DFT results

TiNb<sub>2</sub>N<sub>3</sub> in P6<sub>3</sub>mc, No. 186 was studied in r2SCAN, where its density of states within about 0.4 eV of the Fermi level equals 0.568 states/eV per atom.
Au<sub>2</sub>AgZn in P4/mmm, No. 123 was studied in HSE06, where its density of states within about 0.4 eV of the Fermi level equals 0.227 states/eV per atom.
LaPtGa<sub>3</sub> in Fmm2, No. 42 was studied in rev-vdW-DF2, where its density of states within about 0.4 eV of the Fermi level equals 0.436 states/eV per atom.
Hf<sub>3</sub>ZrGe<sub>4</sub>Sb<sub>4</sub> in I4mm, No. 107 (at 4 GPa) was studied in HISS, where its density of states within about 0.4 eV of the Fermi level equals 0.252 states/eV per atom.
Within rev-vdW-DF2, ZnCd3Zr4Bi4 in I4mm is found to have a density of states within about 0.4 eV of the Fermi level of 0.506 states/eV per atom.
Within r2SCAN, Sr<sub>3</sub>CaHg<sub>8</sub> in Cm, No. 8 is found to have a density of states within about 0.4 eV of the Fermi level of 0.541 states/eV per atom and a highest zone-centre vibration of the computed cell of 157.4 cm⁻¹.
LaNi2Ga5 in Immm was studied in r²SCAN+rVV10, where its density of states within about 0.4 eV of the Fermi level equals 0.319 states/eV per atom.
Within PBEsol+SOC, MnVCo6Ga4 in C2/m is found to have a density of states within about 0.4 eV of the Fermi level of 0.670 states/eV per atom, a largest spin moment on one atom of 2.973 μB and a largest orbital moment on one atom, in size of 0.021 μB.